Simulation summary

Task: estimate the transition-state theory on HSE06-D3(BJ)//r²SCAN+rVV10 result for the reaction C2H5* + H2O → C2H6O + H* at a full inhibitor layer of iodoethane (bound by EtI → C2H5* + I*; 1.7 per nm²) on a-HfO<sub>2</sub> with an OH site density of 6.7 sites/nm² (cell footprint 1.19 nm², gas pressure set to 10 Pa) (remark: r2SCAN+rVV10 missed its lab check on layers' densities and losses; one patch of a glass that a learned potential made; other bonds change too).
Answer: E<sub>a</sub>,des of the gaseous product at 250 °C (Arrhenius) 0.86 eV and common logarithm of k<sub>des</sub> in s⁻¹ for the volatile product at 250 °C 9.1

Task: estimate the transition-state theory on rev-vdW-DF2//r²SCAN+rVV10 result for the reaction N-H* + Ru(acac)2(CO)2 → N-Ru(acac)(CO)2* + Hacac (Ru(acac)2(CO)2 = bis(acetylacetonato)dicarbonylruthenium) on amorphous Si<sub>3</sub>N<sub>4</sub> surface with 4.3 NH<sub>2</sub> nm⁻² and 4.3 NH nm⁻² (cell footprint 2.33 nm², gas pressure set to 10 Pa) (remark: not checked against measurements; its edge-sharing tetrahedra may be unusually reactive; one patch of a glass that a learned potential made; the slab has a lower form).
Answer: E<sub>a</sub>,des of the gaseous product at 250 °C (Arrhenius) 0.81 eV and common logarithm of k<sub>des</sub> in s⁻¹ for the volatile product at 250 °C 12.1

Task: estimate the transition-state theory on ωB97M-V//r²SCAN+rVV10 result for the reaction MoH(C5H5)2* + H2 → MoH2(C5H5)2* + H* (with that H on an atom that held the fragment, and then MoC10H12 leaves to the gas) on amorphous SiO<sub>2</sub> (4.1 OH per nm²) after chemisorption of molybdenocene dihydride (MoCp2H2) as O-MoH(C<sub>5</sub>H<sub>5</sub>)<sub>2</sub>* at O-H* sites with release of H<sub>2</sub> (cell footprint 1.45 nm², gas pressure set to 10 Pa) (remark: not checked against measurements; one patch of a glass that a learned potential made; the precursor's own reaction is doubtful; the slab has a lower form).
Answer: E<sub>a</sub>,des of the gaseous product at 250 °C (Arrhenius) 1.12 eV and common logarithm of k<sub>des</sub> in s⁻¹ for the volatile product at 250 °C 7.9

Q: What does transition-state theory on HSE06-D3(BJ)//r²SCAN+rVV10 give for the reaction [C4H9O3P]H* + Ru(EtCp)2 → [C4H9O3P]Ru(EtCp)* + EtCpH (Ru(EtCp)2 = bis(ethylcyclopentadienyl)ruthenium) at a full inhibitor layer of butylphosphonic acid (bound by BuPO3H2 → PC4H10O3* + H*; 2.8 per nm²) on wz-CoO(0001) with 5.7 bridging OH nm⁻², as a model of the native oxide on cobalt (cell footprint 1.40 nm², gas pressure set to 10 Pa) (remark: not checked against measurements; the separated products may be too high; with estimated vibrations)?
A: The E<sub>a</sub>,des of the gaseous product at 250 °C (Arrhenius) is 1.33 eV and the common logarithm of k<sub>des</sub> in s⁻¹ for the volatile product at 250 °C is 6.2.

Task: estimate the transition-state theory on r²SCAN+rVV10 result for the reaction Ru(dmbd)(CO)2* + H2 → Ru(dmbd)(CO)2(H2) (which leaves the surface) on amorphous MoO3 with 4.1 OH per nm² (a model of molybdenum's native oxide), carrying the product of Ru(dmbd)(CO)3 → Ru(dmbd)(CO)2* + CO (cell footprint 1.46 nm², gas pressure set to 10 Pa) (remark: not checked against measurements; a structure isn't fully relaxed; its electronic state is in doubt; one patch of a glass that a learned potential made; the precursor's own reaction is doubtful).
Answer: E<sub>a</sub>,des of the gaseous product at 250 °C (Arrhenius) 0.99 eV, log10 A (s⁻¹) for desorption of the gaseous product at 250 °C 16.5 and common logarithm of k<sub>des</sub> in s⁻¹ for the volatile product at 250 °C 7.0

Task: estimate the transition-state theory on r²SCAN+rVV10 result for the reaction F* + Hf(MeCp)2Me(OMe) → OMe* + Hf(MeCp)2MeF (Hf(MeCp)2Me(OMe) = methoxo(methyl)bis(methylcyclopentadienyl)hafnium) on fluorine-functionalized amorphous Al<sub>2</sub>O<sub>3</sub> at a coverage of 7.2 F/nm² (cell footprint 2.22 nm², gas pressure set to 10 Pa) (remark: not checked against measurements; one patch of a glass that a learned potential made; the slab has a lower form).
Answer: E<sub>a</sub>,des of the gaseous product at 250 °C (Arrhenius) 1.21 eV, log10 A (s⁻¹) for desorption of the gaseous product at 250 °C 19.2 and common logarithm of k<sub>des</sub> in s⁻¹ for the volatile product at 250 °C 7.6